Simulation summary

rhombohedral CsNpBr₆ (R3̄m); r²SCAN+rVV10; volume: 37.0 Å³ per atom